DFT results

ClF3 adsorbed on bare cubic TaN(100), distorted (coverage 0.65 per nm², reacted: split into Cl (on Ta) and 3 × F (on Ta), 3 Cl-F bonds opened) was studied in r2SCAN+rVV10 (remark: the thin slab distorts; the surface is metastable, as it has a lower form), where its shortest Cl-Ta bond length between adsorbate and surface equals 2.38 Å and its shortest F-Ta bond length between adsorbate and surface equals 1.90 Å.